DFT results

formula, space group, system, theory, remark, result
AlAuLa, Imm2, -, PBEsol, without LO-TO splitting, highest-frequency Γ mode without LO–TO splitting 278 cm^-1
GeSi₅Sn₄, Imm2, "neutral Sn antisite on the Si site (site 5 of 5), 30-atom cell, chemical potentials of the pure elements", LDA, doubtful: it includes the strain energy of another functional's geometry, formation energy -0.27 eV
CaF₂(311) surface, Fm3̄m, 9.8 Å slab, HSE06, -, average nearest-neighbor distance ⟨d_NN⟩ 2.219 Å; film thickness (nucleus to nucleus) 8.909 Å; minimum distance between any two atoms 2.106 Å
La₃Sn₂Zn₂, Immm, "neutral La vacancy (7-fold site), supercell of 35 atoms", r²SCAN, -, "avg. 1NN radial relaxation around the defect (+ outward, − inward) 0.035 Å; maximum change in position of a host atom 0.106 Å"
Hf2ZrS4Se2, C2, "sheet, 1 layer", r²SCAN, -, E_vac − E_CBM 5.09 eV
Al₂Co₃Ti₂(112̄0) surface, R3m, 5.5 Å slab, PBEsol, "doubtful: the cells may differ in a second way, such as a distortion that only some of them made, so their differences needn't come from the stated change", surface energy σ 1.73 J/m2
Hf₂N₂O(010) surface, P2₁/m, 6.8 Å slab, r²SCAN+rVV10, -, calculated E_g (direct) 2.211 eV
Hg₄MgSeTe₄, Imm2, "neutral Hg vacancy (site 4 of 4), 30-atom cell, chemical potentials of the pure elements", LDA, doubtful: it includes the strain energy of another functional's geometry, formation energy 2.64 eV
Fr2BiF6, P-3m1, "(10-10) surface, 11.4 Å film", r²SCAN, -, vacuum work function 5.07 eV
Bi₂InO₆Y, Pc, -, HSE06, doubtful: it includes the strain energy of another functional's geometry, formation energy referenced to the Pna21 phases of BiInO₃ and BiYO₃ 5.421 meV/atom
B₃GaN₃P, P3m1, -, r²SCAN+rVV10, -, E_form -0.46 eV/atom
C₄CrHf₂Ti(010) surface, C2/m, 7.8 Å slab, MACE-MPA-0 (machine-learned potential), -, surface energy σ 2.82 J/m2
AsGaIn₂Sb₂, P4̄m2, "neutral In antisite on the As site, supercell of 24 atoms", r²SCAN, -, "avg. 1NN radial relaxation around the defect (+ outward, − inward) 0.116 Å; maximum change in position of a host atom 0.122 Å"
Mg3Zr2TaZn3Sn3, P-1, -, LDA, -, calculated bandgap energy 0.00 eV
AlMg₂Pt(0001) surface, P6₃/mmc, 12.9 Å slab, optPBE-vdW, doubtful: it includes the strain energy of another functional's geometry, surface energy σ 0.94 J/m2
brownmillerite Al₂Ca₂O₅, -, "Se substituting for Al (4-fold site), site fraction 1/8", DD-RSH-CAM, -, calculated largest energy gap near the Fermi level 3.873 eV; calculated occupied-unoccupied gap 3.873 eV; net spin magnetization integrated over the cell 1 μB; maximum spin magnetic moment on a single atom 0.448 μB